alpha-AgSbS2 in C2/c, started as C2/c
functional: DFT (r2SCAN)
minimum nearest-neighbour distance for Ag: 2.389 Å